First-principles data

Ca$_{3}$FeNb$_{2}$O$_{9}$ in P$\bar{3}$m1
functional: optB86b-vdW
total magnetic moment per atom: 0.13 μB per atom

ZnCN$_{2}$ in R$\bar{3}$m, +2% strain applied along the [1$\bar{1}$00] axis
functional: vdW-DF2
E(ε) − E(0): 1.573 meV atom⁻¹
σ$_{uniaxial}$ (tensile > 0): 1.778 GPa

Zr$_{5}$Mn$_{3}$ in P4/mmm
functional: SCAN+rVV10
electronic density of states near the Fermi level (within about 0.2 eV): 0.907 states/eV per atom

V$_{5}$Mo$_{2}$ in I4/mmm
functional: PBEsol
electronic density of states near the Fermi level (within about 0.2 eV): 1.204 states/eV per atom
modulus of rigidity (Hill average): 61.31 GPa
aggregate Young's modulus Y (VRH): 168.2 GPa
elastic constant C$_{11}$: 364.9 GPa
elastic constant C$_{12}$: 133.1 GPa
elastic constant C$_{13}$: 159.6 GPa